Simulation summary

- hexagonal Sc₆Zr₂Ag (P-62m), (10-10)-oriented surface, thickness t = 7.3 Å: BEEF-vdW density of states N(E) averaged over approximately EF ± 0.2 eV 1.750 states/eV per atom
- tetragonal Y₃Au₂Zn (P4/mmm), (110)-oriented surface, thickness t = 5.0 Å: r2SCAN density of states N(E) averaged over approximately EF ± 0.2 eV 1.038 states/eV per atom
- monoclinic V₅Mo (C2/m), (010)-oriented surface, thickness t = 8.5 Å: r²SCAN+rVV10 density of states N(E) averaged over approximately EF ± 0.2 eV 1.259 states/eV per atom
- orthorhombic LaO₃ (Cmcm), (001)-oriented surface, thickness t = 10.4 Å: PBEsol density of states N(E) averaged over approximately EF ± 0.2 eV 0.595 states/eV per atom
- ScAgCuIn (F-43m), (110) surface, 9.2 Å film: r2SCAN density of states N(E) averaged over approximately EF ± 0.2 eV 0.529 states/eV per atom
- monoclinic W₂P₃ (C2/m), (001)-oriented surface, thickness t = 7.6 Å: HSE06 density of states N(E) averaged over approximately EF ± 0.2 eV 0.435 states/eV per atom
- monoclinic TaSnPtS₆ (Cm), two-dimensional (2D) nanosheet, 2L: SOGGA density of states N(E) averaged over approximately EF ± 0.2 eV 0.403 states/eV per atom
- hexagonal Nb₄GeC₂Sb (P-6m2), (11-20)-oriented surface, thickness t = 4.9 Å: HSE06 density of states N(E) averaged over approximately EF ± 0.2 eV 0.388 states/eV per atom
- orthorhombic Ir₂Pt (Cmcm): r2SCAN density of states N(E) averaged over approximately EF ± 0.2 eV 1.127 states/eV per atom
- Ti3Mo2 (R-3m), (0001) surface, 9.1 Å film: WC density of states N(E) averaged over approximately EF ± 0.2 eV 1.323 states/eV per atom
- Ta5Rh (P4/mmm): MS-B86bl density of states N(E) averaged over approximately EF ± 0.2 eV 0.796 states/eV per atom
- orthorhombic Sr₃Mg₂Au₃Sn (Amm2): PBEsol (remark: doubtful) density of states N(E) averaged over approximately EF ± 0.2 eV 0.610 states/eV per atom
- Co3Ag2Cu2 (R3m), (11-20) surface, 3.9 Å film: r2SCAN density of states N(E) averaged over approximately EF ± 0.2 eV 0.441 states/eV per atom, near-EF spin polarization -46.70 %, maximum spin magnetic moment on a single atom 2.114 μB
- rhombohedral SrAu₃ (R-3m), (11-20)-oriented surface, thickness t = 9.3 Å: PBEsol density of states N(E) averaged over approximately EF ± 0.2 eV 0.290 states/eV per atom
- orthorhombic Sr₂Ni₃ (Immm): MGGAC density of states N(E) averaged over approximately EF ± 0.2 eV 0.652 states/eV per atom
- rhombohedral Y₂Pd₄Sn (R-3m), (10-11)-oriented surface, thickness t = 11.6 Å: r2SCAN density of states N(E) averaged over approximately EF ± 0.2 eV 0.504 states/eV per atom
- tetragonal Sc₅Co₄Sn (P4/mmm): PBEsol density of states N(E) averaged over approximately EF ± 0.2 eV 0.519 states/eV per atom, polycrystalline shear modulus in the Voigt-Reuss-Hill approximation 52.15 GPa, E_Hill 135.2 GPa, second-order elastic constant C11 206.3 GPa, second-order elastic constant C12 51.69 GPa, second-order elastic constant C13 73.61 GPa
- VW2 (I4/mmm), (001) surface, 13.9 Å film: r2SCAN density of states N(E) averaged over approximately EF ± 0.2 eV 1.038 states/eV per atom
- tetragonal BaPdZnSb₂ (P4/nmm): OFR2 density of states N(E) averaged over approximately EF ± 0.2 eV 0.303 states/eV per atom
- CuZnAs (P-3m1), (0001) surface, 21.6 Å film: WC density of states N(E) averaged over approximately EF ± 0.2 eV 0.413 states/eV per atom
- GdPt2Si2 (P4/nmm), (100) surface, 6.3 Å film: HSEsol density of states N(E) averaged over approximately EF ± 0.2 eV 0.453 states/eV per atom, near-EF spin polarization -2.96 %, maximum spin magnetic moment on a single atom 7.212 μB
- Mg3La4Y (P4/mmm), (110) surface, 5.4 Å film: PBEsol (remark: doubtful) density of states N(E) averaged over approximately EF ± 0.2 eV 1.329 states/eV per atom
- tetragonal AgCu₃ (P4/mmm): HSE06 density of states N(E) averaged over approximately EF ± 0.2 eV 0.229 states/eV per atom
- CoRhAs2 (P21/m), (010) surface, 3.5 Å film: r²SCAN+rVV10 (remark: doubtful) density of states N(E) averaged over approximately EF ± 0.2 eV 0.607 states/eV per atom
- trigonal Eu₂O₂S (P-3m1): mBEEF density of states N(E) averaged over approximately EF ± 0.2 eV 0.852 states/eV per atom, near-EF spin polarization 100 %, maximum spin magnetic moment on a single atom 6.184 μB
- Ti5In6 (Immm), (001) surface, 13.2 Å film: HSE06 density of states N(E) averaged over approximately EF ± 0.2 eV 0.552 states/eV per atom
- VNi2Ga (I4/mmm), (100) surface, 5.9 Å film: HSEsol density of states N(E) averaged over approximately EF ± 0.2 eV 0.537 states/eV per atom
- RhNi3 (I4/mmm): HSE06 (remark: doubtful: the cells may be in different spin or electronic states, so their differences needn't come from the stated change) density of states N(E) averaged over approximately EF ± 0.2 eV 0.399 states/eV per atom, near-EF spin polarization -44.34 %, maximum spin magnetic moment on a single atom 1.095 μB
- LaCo2Zn5, (010) film, about 7 Å thick (on the ordered crystal's own axes), with Ag for the outermost Zn: TM (remark: doubtful) density of states N(E) averaged over approximately EF ± 0.2 eV 0.691 states/eV per atom
- tetragonal SrPt₂CuGa (I-4m2): PBEsol density of states N(E) averaged over approximately EF ± 0.2 eV 0.431 states/eV per atom
- HfNb2Ge, (001) film, about 8 Å thick (on the ordered crystal's own axes), with Zr for the outermost Nb: r2SCAN density of states N(E) averaged over approximately EF ± 0.2 eV 0.979 states/eV per atom
- monoclinic VNi₂Ge (P2₁/m), (010)-oriented surface, thickness t = 5.7 Å: HSE06 density of states N(E) averaged over approximately EF ± 0.2 eV 0.502 states/eV per atom